{"formula": "BeCd₄S₅", "sg": "No. 82", "xc": "r2SCAN meta-GGA", "mean phonon frequency (Cd) [cm-1]": 100, "mean phonon frequency (Be) [cm-1]": 449, "mean phonon frequency (S) [cm-1]": 256}
{"formula": "Ca2ZnBiAs", "sg": "P21/m", "xc": "r2SCAN+rVV10", "mean phonon frequency (Ca) [cm-1]": 152, "mean phonon frequency (Zn) [cm-1]": 136, "mean phonon frequency (Bi) [cm-1]": 71, "mean phonon frequency (As) [cm-1]": 150}
{"formula": "AlMn₃Te₆", "sg": "No. 6", "xc": "r2SCAN+rVV10", "mean phonon frequency (Mn) [cm-1]": 154, "mean phonon frequency (Al) [cm-1]": 278, "mean phonon frequency (Te) [cm-1]": 91}
{"formula": "Fe₃Mn₃Si₂", "sg": "No. 160", "xc": "r2SCAN meta-GGA", "mean phonon frequency (Mn) [cm-1]": 222, "mean phonon frequency (Fe) [cm-1]": 215, "mean phonon frequency (Si) [cm-1]": 280}